Simulation summary

formula  space group  theory  formation enthalpy [eV per atom]
CoPtSi2Ti2  No. 11  PBEsol  -1.0